{"compound": "substitutional Ta on the Nb site in amorphous NbN", "system": "average over sites", "method": "PBEsol on r²SCAN geometries", "remark": "not checked against measurements; a learned potential made the glass; sites were chosen for an easy hop of the host's atom", "vacancy binding energy, Eb, with a neighbouring Nb vacancy (positive if attractive) [eV]": 0.04, "Em (hop into adjacent Nb vacancy) [eV]": 1.60, "relative activation energy for vacancy hopping vs Nb (barrier difference less binding) [eV]": 0.02}